1. Ti5Ge2Sb in I4/mcm, no. 140, neutral antimony antisite on the germanium site, 32-atom supercell, elemental reference states: HSE (remark: doubtful: it includes the strain energy of another functional's geometry) formation enthalpy 0.50 eV
2. Ca2AgN in Cmcm, no. 63, neutral nitrogen vacancy, 32-atom supercell, elemental reference states: HSE (remark: doubtful: it includes the strain energy of another functional's geometry) formation enthalpy 1.60 eV
3. InGa5PSb5 in P3m1, no. 156, neutral indium antisite on the gallium site (site 3 of 5), 36-atom supercell, elemental reference states: r2SCAN+rVV10 (remark: doubtful: it includes the strain energy of another functional's geometry) formation enthalpy 0.21 eV
4. MnAu5Cu in P4/mmm, no. 123, neutral copper vacancy, 28-atom supercell, elemental reference states: HSE (remark: doubtful: it includes the strain energy of another functional's geometry) formation enthalpy 0.44 eV